Simulation summary

Task: estimate the r2SCAN meta-GGA result for Cd2P2O7 (C2/m).
Answer: avg. NN distance at the Cd site (6 neighbors) 2.299 Å